Calculated properties

| compound | system | theory | remark | result |
|---|---|---|---|---|
| amorphous In-Ga-Zn oxide (In:Ga:Zn = 10:1:1) | In atom (bonded to 5 O; 2.93 Å from the defect) at interstitial H (charge -1; as a hydroxyl; nearest metals Ga at 2.5 Å, In at 2.7 Å, In at 2.9 Å, In at 2.9 Å and In at 2.9 Å) | HSE06 on r2SCAN geometries | such values missed their lab check, which had only other elements; a learned potential made the glass; metals trap two of the electrons, and in HSE06 such forms are almost never as stable as charge +1 | quadrupole coupling constant C_Q of ¹¹⁵In 338 MHz |
| SiH<sub>3</sub>CH<sub>3</sub>(ads) on CoSi<sub>2</sub>(111) (Si-term., 3.6 CO/nm² preadsorbed) | A = 1.12 nm² | RPBE//rev-vdW-DF2 | the same calculation in rev-vdW-DF2 missed its lab check on clean surfaces | adsorption energy E<sub>ads</sub> (negative = bound) 0.17 eV; change in adsorption energy relative to the clean surface (positive = weaker binding) 0.04 eV |
| La<sub>2</sub>O<sub>3</sub>(0001) (hexagonal, hydroxylated, 10.0 OH/nm²) | surface O atom (bonded to H and 3 La, and to Al of the adsorbate; 0.1 Å above the adsorbate-free surface's top heavy atom) beside the adsorbed product of the step O-H* + O-AlMeCl* → (O)2AlCl* + CH4 (earlier: AlMe2Cl monomer binds at O-H and loses Me as CH4), coverage 0.83 × 10¹⁴ cm⁻² | r2SCAN ΔSCF on r2SCAN+rVV10 geometries | its lab check passed, but had no case like this; one of several forms of this termination; the surface is metastable, as it has a lower form; the product may have lower forms; a little less sure, as it converged slowly | O 1s binding energy (referenced to the vacuum level of the adsorbate-free surface, calibrated to one measured line) 535.51 eV |
| amorphous indium gallium zinc oxide with an atomic ratio of In:Ga:Zn = 1:4:1 | Ga atom (bonded to 5 O; 3.94 Å from the defect) at an O vacancy (charge 0; the missing O was bonded to 1 In, 1 Ga and 2 Zn; nearest metals Zn at 1.7 Å, In at 1.7 Å, Zn at 1.8 Å, Ga at 2.4 Å and Ga at 3.6 Å) | r2SCAN meta-GGA | not checked against measurements; a learned potential made the glass; with the core hole its sign may differ | Ga 1s binding energy shift in the initial-state approximation, relative to the Ga mean in the pristine film 0.10 eV; ΔE<sub>B</sub>(Ga 1s, initial state) with respect to the same site in the defect-free cell -0.03 eV |
| rhombohedral perovskite LaAlO<sub>3</sub> | magnesium on the aluminum site | r2SCAN with HSE06 band edges | a further charge may be stable; this method missed its lab check | most positive stable charge state 0.00 e; lower limit of the stable charge states -1 e |
| amorphous indium gallium zinc oxide with an atomic ratio of In:Ga:Zn = 1:3:6 | Ga atom (bonded to 4 O; 2.75 Å from the defect) at interstitial H (charge +1; as a hydroxyl; nearest metals Zn at 2.3 Å, Zn at 2.4 Å, Zn at 2.5 Å, Ga at 2.8 Å and Zn at 2.8 Å) | r2SCAN meta-GGA | such values missed their lab check; a learned potential made the glass | C_Q(⁷¹Ga) 20.5 MHz; quadrupolar asymmetry 0.73 |
| single Ta atom on freestanding monolayer 1H-MoSe<sub>2</sub> with one Mo and three adjacent Se atoms removed from the upper face | adsorption minimum, atom coming from beneath the sheet | r2SCAN+rVV10 | - | Bader charge on the Ta atom 1.23 e; Ta magnetic moment (Hirshfeld) 0.10 μ_B; net spin magnetization 1 μ_B; nearest-neighbor Ta–Se distance 2.48 Å; nearest-neighbor Ta–Mo distance 3.00 Å |
| an isolated pair of neutral Re and Tl atoms | lowest electronic state found, head-on collision, by centre-of-mass energy | scalar-relativistic MP2 | not checked against measurements; lacks spin-orbit coupling, which matters here; less sure, as one determinant describes the pair poorly | turning-point distance for a collision energy of 1 eV 2.308 Å; turning-point distance for a collision energy of 3 eV 2.120 Å |